Simulation summary

Formula	System	Theory	Remark	Result
amorphous oxide of Ga and Zn in the atomic ratio 1:5	O atom (bonded to 1 Ga and 3 Zn; 3.61 Å from the defect) at an O vacancy (charge 0; the missing O was bonded to 1 Ga and 3 Zn; nearest metals Ga at 1.4 Å, Zn at 1.7 Å, Zn at 2.0 Å, Zn at 2.3 Å and Zn at 3.4 Å)	r²SCAN	such values missed their lab check; a learned potential made the glass	quadrupole coupling C_Q of ¹⁷O 1.64 MHz; field-gradient asymmetry η 0.47
amorphous In-Zn oxide (In:Zn = 2:1)	O atom (bonded to 3 In at 2.14 to 2.18 Å), defect-free, quenched sample 7	HSE06 on r2SCAN geometries	such values missed their lab check; a learned potential made the glass	quadrupole coupling C_Q of ¹⁷O 4.60 MHz
amorphous oxide of Ga and Zn in the atomic ratio 2:1	O atom (bonded to 1 Ga and 3 Zn at 1.92 to 2.16 Å), sample 4, generated by quenching, no defect introduced	HSE06 on r2SCAN geometries	such values missed their lab check; a learned potential made the glass; the sign means little, as η is near 1	quadrupole coupling C_Q of ¹⁷O 1.56 MHz
amorphous oxide of In and Zn in the atomic ratio 1:1	O atom (neighbours Zn at 1.88 Å (which has 4 O), In at 2.01 Å (4 O), In at 2.15 Å (6 O); 2.73 Å from the defect) at an O vacancy holding two H (charge 0; as two H on metals; the missing O was bonded to 3 In and 1 Zn; nearest metals Zn at 1.9 Å, In at 2.1 Å, In at 2.2 Å, In at 2.8 Å and In at 3.0 Å)	HSE06 on r2SCAN geometries	such values missed their lab check; a learned potential made the glass	quadrupole coupling C_Q of ¹⁷O 5.38 MHz; field-gradient asymmetry η 0.34